DFT results

With r2SCAN, we obtain for Y-Mo co-doped Pbcn HfO2 (12.5 cat.% Y, 6.25 cat.% Mo) (fully relaxed, single Hf26Y4Mo2O64 SQS) (remark: not checked against measurements) an energy relative to the polar Pca21 phase of 19.2 meV per formula unit.
Calculations on Re_Ce in ceria (CeO2) with r2SCAN (remark: this charge state isn't settled) yield a distance from the Re atom to its nearest neighbour, O (charge -1) of 1.93 Å and a displacement of the Re atom from the lattice site (charge -1) of 0.21 Å.
With r²SCAN+rVV10//rev-vdW-DF2, we obtain for WOCl4(ads) on Si-terminated t-WSi2(112) with preadsorbed Si (14.5 nm⁻²) (slab cell with a surface area of 1.24 nm²) (remark: the same calculation in rev-vdW-DF2 missed its lab check on clean surfaces; the surface itself rearranges; the layer rearranges into a lower form than its reference; an adsorbed state may be short-lived; the search may have missed a lower arrangement of the layer; the clean surface was searched harder than the layer) a change in adsorption energy from the clean surface (positive if weaker) of 0.33 eV.
With HSE06 ΔSCF, we obtain for a Hf atom (bonded to 5 O at 1.98 to 2.26 Å and 1 Hf at 3.23 Å; 1.8 Å from the defect's centre; 1.6 Å into the monoclinic HfO2 from the interface) at an O vacancy (charge 0; 0.8 Å into the monoclinic HfO2 from the interface) in a stack of monoclinic HfO2(001) on amorphous SiO2 (remark: atoms' shifts narrowly missed their lab check; one small model of the interface; the frozen core made Hf's shifts 21% too large in test molecules) a core-level Hf 4f binding-energy shift (relative to the mean line inside the monoclinic HfO2 without the defect) of -0.46 eV.